formula; case; functional; remark; result
low-density amorphous InGaZnO₄ (5.53 g/cm³); "O atom (neighbours Zn at 2.05 Å (which has 4 O), In at 2.06 Å (5 O), In at 2.10 Å (4 O), Zn at 2.16 Å (5 O); 3.43 Å from the defect) at an O vacancy holding one H (charge 0; as H on metal; the missing O was bonded to 2 In and 1 Ga; nearest metals In at 1.9 Å, Ga at 2.0 Å, In at 2.2 Å, Zn at 3.9 Å and Zn at 3.9 Å)"; HSE06 on r²SCAN geometries; "not checked against measurements; a learned potential made the glass; this form is never the stable one in HSE06"; "isotropic ¹⁷O hyperfine constant a_iso -43.9 MHz; ¹⁷O hyperfine tensor eigenvalue closest to zero -33.4 MHz; principal ¹⁷O HFCC (middle in magnitude) -33.6 MHz; largest-magnitude principal value of the ¹⁷O hyperfine tensor -64.8 MHz"
bare monoclinic ZrO2(-111); ordered monolayer of the alcohol C12H26O (R-OH → RO* + H*, R = dodecyl, H* on a surface anion), 2.25 molecules per nm², 1 per cell; r²SCAN+rVV10 on rev-vdW-DF2 geometries; "this kind of calculation missed its lab check; such changes were mostly too negative"; coating-induced vacuum level shift without band bending -0.50 eV
bare monoclinic HfO2(001); etch step CH3Cl(g) → CH3 (on 1 O) + Cl (on 2 Hf) (CH3Cl breaking its C-Cl bond), 1.06 nm² cell; RPBE//r²SCAN+rVV10; "not checked against measurements; the surface is metastable, as it has a lower form"; "intrinsic barrier from the adsorbed state 1.78 eV; transition-state energy vs. reactants at infinite separation 1.71 eV; barrier height for the reverse reaction 2.59 eV"
CH₃C(C)(CH₃)NH₂(ads) → CH₃C(C)CH₃(ads) + NH₂(ads) on Mo(110); -; harmonic transition-state theory on optB88-vdW//rev-vdW-DF2; the same calculation in rev-vdW-DF2 missed its lab check on barriers; "200 °C forward rate constant, log10(k/s⁻¹) 7.5; 300 °C forward rate constant, log10(k/s⁻¹) 8.5; 400 °C forward rate constant, log10(k/s⁻¹) 9.3; log10 of the reverse rate coefficient in s⁻¹ per surface site at 300 °C, for unit coverages of the reacting species 0.8"
sinoite (disilicon dinitride oxide); H interstitial adjacent to a N-on-O antisite defect, charge +1, spin 1/2, about Cs symmetry, nucleus: Si with 4 N at 1.70 to 1.78 Å, 1.78 Å from the atom with the most spin, mean of 2 alike; DD-PBE0 on HSE06 geometries; the isotropic part lacks core polarization; "A_iso(²⁹Si) 29.8 MHz; axial spin-dipolar term b of the ²⁹Si A-tensor (A∥ = a_iso + 2b) -0.53 MHz"
coherently strained Ni monolayer on Ru(0001); -; r²SCAN+rVV10; "the program warned about an electronic state; the added element's arrangement is assumed"; work function φ 4.56 eV
gaseous AuMe3(PMe3); name: trimethyl(trimethylphosphine)gold; r²SCAN-D4//ωB97X-D3(BJ); "not checked against measurements; the ion is at best metastable"; anion vertical detachment energy (anion consists of loosely bound fragments) 1.81 eV
N vacancy near the interface of Si₃N₄ on polar Al₀.₂₅Ga₀.₇₅N surfaces; 1.2 Å into the amorphous Si3N4 from interface 1, the metal face, (0001), of Al0.25Ga0.75N against Si3N4, total charge +2, reaction: H in the N vacancy → the vacancy + H on a nearby anion; HISS; "one path at one site in one model; a higher saddle may be missing; more than one step, with one saddle converged; the products have a lower arrangement; not checked against measurements"; backward barrier 2.42 eV
Σ43 (556)[1-10] symmetric tilt grain boundary in bcc Ta; -; DFT (r2SCAN); "this method missed its lab check; a lower structure may exist; may depend on the cell's size"; "specific grain boundary energy 1.361 J/m²; interfacial excess volume per unit area 0.23 Å"
atomic Ir adsorbed on Ir(111) precovered with 2.9 I per nm²; 1.03 nm² cell; optB88-vdW//rev-vdW-DF2; the same calculation in rev-vdW-DF2 missed its lab check on clean surfaces; "E_f vs. bulk Ir 1.40 eV; change in adsorption energy relative to the clean surface (positive = weaker binding) -0.34 eV"
c-silicon; Ge-vacancy complex, spin-polarized, total moment 1 μB at charge state +1 and 0 μB at charge state 0; DFT (r2SCAN); "the spin is unsure; a lower electronic state was found; such barriers missed their lab check, and real ones can be far lower"; classical activation energy for hole capture at charge 0, from the CC diagram 0.04 eV
δ-Pd₂Al₃; (11-20) single crystal, in-plane transport perpendicular to [0001], fully diffuse surface scattering (p = 0); r²SCAN + a Boltzmann size-effect model; "not checked against measurements; its bulk resistivity comes from a calculation that missed its lab check"; "thin-film resistivity at 295 K and 5 nm thickness 14.8 μΩ cm; thin-film resistivity at 295 K and 10 nm thickness 10.8 μΩ cm; thin-film resistivity at 295 K and 20 nm thickness 8.38 μΩ cm"